Computed values

Fe5HfS6 [No. 162]
functional: PET-OMat-S (machine-learned potential)
remark: not the ground state
highest Gamma-point phonon wavenumber of the calculated cell: 349.4 1/cm

BrHgI2 [No. 1]
functional: HSE06+D3
highest Gamma-point phonon wavenumber of the calculated cell: 238.6 1/cm

Au2C8CsN8Rb5 [No. 1]
functional: DFT-PBEsol
remark: doubtful: the cell isn't fully relaxed
highest Gamma-point phonon wavenumber of the calculated cell: 2098 1/cm
mixing energy relative to Cs3AuC4N4 and Rb3AuC4N4 in the R3c structure: 1.064 meV per atom

SiSSe [Cc]
functional: PET-OMat-S (machine-learned potential)
highest Gamma-point phonon wavenumber of the calculated cell: 502.9 1/cm

Cs2PbClI3Br2 [Fmm2]
functional: DFT-HSE06
highest Gamma-point phonon wavenumber of the calculated cell: 232.8 1/cm

Li2MgGeSeS3 [P1]
functional: DFT-r2SCAN
highest Gamma-point phonon wavenumber of the calculated cell: 383.9 1/cm
mixing energy relative to Li2MgGeS4 and Li2MgGeSe4 in the I-4 structure: 3.111 meV per atom

In2Sc3Zn [No. 123]
functional: PET-MAD-S 1.6 (machine-learned potential)
highest Gamma-point phonon wavenumber of the calculated cell: 227.7 1/cm

FH2Na3 [No. 139]
functional: r²SCAN+D3(BJ)-ATM
highest Gamma-point phonon wavenumber of the calculated cell: 938.3 1/cm

Pb2SSe2Sn2Te [No. 47]
functional: DFT-r2SCAN
highest Gamma-point phonon wavenumber of the calculated cell: 148.9 1/cm

Ba4STe3 [No. 221]
functional: DFT-r2SCAN
highest Gamma-point phonon wavenumber of the calculated cell: 116.3 1/cm
mixing energy relative to BaTe and BaS in the Fm-3m structure: 62.92 meV per atom

CaSr3Te4 [No. 65]
functional: PBEsol+D3(BJ)-ATM
highest Gamma-point phonon wavenumber of the calculated cell: 187.9 1/cm

gallium dibromide [No. 12]
functional: rVV10
highest Gamma-point phonon wavenumber of the calculated cell: 294.0 1/cm

LaRuSi [P4/nmm]
functional: PET-OMAD-S (machine-learned potential)
highest Gamma-point phonon wavenumber of the calculated cell: 342.8 1/cm

Hf3In2Ti3 [No. 21]
functional: HISS
highest Gamma-point phonon wavenumber of the calculated cell: 256.8 1/cm
mixing energy relative to Ti3In and Hf3In in the I4/mmm structure: 28.87 meV per atom

Al6CoCu2Ir2Ni [No. 107]
functional: SevenNet-l3i5 (machine-learned potential)
highest Gamma-point phonon wavenumber of the calculated cell: 377.3 1/cm
mixing energy relative to IrCoCuAl3 and IrNiCuAl3 in the P4mm structure: -2.810 meV per atom

CuGaHg2STe3 [No. 8]
functional: DFT-r2SCAN
highest Gamma-point phonon wavenumber of the calculated cell: 286.7 1/cm
mixing energy relative to CuHg2GaTe4 and CuHg2GaS4 in the I-42m structure: 19.92 meV per atom